Simulation summary

Within PBE, a neutral Mo vacancy defect (v_Mo) in MoP (molybdenum phosphide) in P3m1, No. 156 (phosphorus-rich, 36 atoms/cell) is found to have an E_form of 0.81 eV.
Within r2SCAN, a neutral Se vacancy defect (v_Se) in a sheet of TaSe₂ (tantalum diselenide) (selenium-rich, 36 atoms/cell) is found to have an E_form of 1.49 eV.
Within SevenNet-0 (machine-learned potential), a neutral S vacancy defect (v_S) in anhydrite (calcium sulfate) in Cmcm, No. 63 (36-atom cell, chemical potentials of the pure elements) is found to have an E_form of 13.79 eV.
A neutral N vacancy defect (v_N) (next to 4 Al and 2 Sc) in ScAlN₂ in P4/mmm, No. 123 (32-atom cell, chemical potentials of the pure elements) was studied in MACE-MPA-0 (machine-learned potential), where its E_form equals 1.36 eV.
Within r2SCAN, a neutral H vacancy defect (v_H) in NaOH (sodium hydroxide) in Pbcm, No. 57 (24-atom cell, chemical potentials of the pure elements) (remark: doubtful: it includes the strain energy of another functional's geometry) is found to have an E_form of 2.68 eV.
A neutral Pt vacancy in CoPt2Cu in Pmmm (32-atom cell, from the pure elements) was studied in r2SCAN (remark: doubtful: it includes the strain energy of another functional's geometry), where its E_form equals 1.80 eV.
Within SevenNet-l3i5 (machine-learned potential), neutral interstitial C (Cᵢ) in HfMoN₂ in P6̄m2, No. 187 (36-atom cell, chemical potentials of the pure elements) is found to have an E_form of 2.58 eV.
Within PBE+D3(BJ), neutral interstitial O (Oᵢ) in WVS₂Se₂ in P3m1, No. 156 (24-atom cell, chemical potentials of the pure elements) is found to have an E_form of -0.33 eV.
A neutral Si vacancy defect (v_Si) in CaF2-type cobalt disilicide (silicon-rich, 24 atoms/cell) was studied in PBEsol, where its E_form equals 2.84 eV.
The neutral Ga self-interstitial (Gaᵢ) in Ga₅AlAsSb₅ in Pmm2, No. 25 (24-atom cell, chemical potentials of the pure elements) was studied in PBEsol (remark: doubtful), where its E_form equals 1.26 eV.
Within r²SCAN+rVV10, a neutral S-on-Mo antisite (site 4 of 4) in Mo4S6TeSe in Cm (24-atom cell, from the pure elements) (remark: doubtful: it includes the strain energy of another functional's geometry) is found to have an E_form of 5.35 eV.
A neutral W vacancy in NbWSe4 in P-6m2 (24-atom cell, from the pure elements) was studied in MACE-MPA-0 (machine-learned potential) (remark: doubtful: it includes the strain energy of another functional's geometry), where its E_form equals 2.89 eV.
Within r2SCAN, a neutral Al vacancy defect (v_Al) in Zr₂AlN in P6₃/mmc, No. 194 (32-atom cell, chemical potentials of the pure elements) (remark: doubtful: it includes the strain energy of another functional's geometry) is found to have an E_form of 3.09 eV.
A neutral N interstitial in Zr3Hg in Pm-3n (32-atom cell, Hg-rich) was studied in PBEsol, where its E_form equals -1.83 eV.
Neutral interstitial C (Cᵢ) in trigonal tellurium in P3₂21, No. 154 (27-atom cell, chemical potentials of the pure elements) was studied in r²SCAN+rVV10 (remark: doubtful: it includes the strain energy of another functional's geometry), where its E_form equals 4.11 eV.
Within optB88-vdW, a neutral Y vacancy defect (v_Y) in C14 Mg₂Y in P6₃/mmc, No. 194 (yttrium-rich, 36 atoms/cell) (remark: doubtful: it includes the strain energy of another functional's geometry) is found to have an E_form of 1.74 eV.
A neutral O vacancy defect (v_O) (site 2 of 4) in LuScSi₂O₇ in C2, No. 5 (33-atom cell, chemical potentials of the pure elements) was studied in MACE-MPA-0 (machine-learned potential), where its E_form equals 6.40 eV.
A neutral Si vacancy defect (v_Si) (site 4 of 5) in W₄GeSi₇ in Amm2, No. 38 (24-atom cell, chemical potentials of the pure elements) was studied in LDA (remark: doubtful: it includes the strain energy of another functional's geometry), where its E_form equals 2.97 eV.
A neutral Os vacancy in CsOs2O6 in I41/amd (36-atom cell, from the pure elements) was studied in SCAN (remark: doubtful: it includes the strain energy of another functional's geometry), where its E_form equals 3.67 eV.
A neutral Li vacancy defect (v_Li) in HT-lithium cobalt oxide (28-atom cell, chemical potentials of the pure elements) was studied in vdW-DF-C09 (remark: doubtful: it includes the strain energy of another functional's geometry), where its E_form equals 3.03 eV.
A neutral Zn vacancy in MgCdZnO3 in P3m1 (24-atom cell, from the pure elements) was studied in PBE+D3 (remark: doubtful: it includes the strain energy of another functional's geometry), where its E_form equals 5.49 eV.
A neutral Ni vacancy defect (v_Ni) (14-fold site) in Ni₂₀B₆Sn₃ in Fm3̄m, No. 225 (29-atom cell, chemical potentials of the pure elements) was studied in r2SCAN, where its E_form equals 1.03 eV.
Within rev-vdW-DF2, the neutral B self-interstitial (Bᵢ) in BN (boron nitride) in P6̄m2, No. 187 (boron-rich, 36 atoms/cell) is found to have an E_form of 6.02 eV.
A neutral Tl vacancy defect (v_Tl) in YbTlSSe in R3m, No. 160 (28-atom cell, chemical potentials of the pure elements) was studied in MACE-MPA-0 (machine-learned potential) (remark: doubtful: it relaxed to a cell whose proportions differ from the given one's by over 8%), where its E_form equals 1.26 eV.